We ran PBE on NiAs2O6 [P-31m] (-1% biaxial strain in the (0001) plane) and found that its atomic volume is 10.0 Å³ per atom.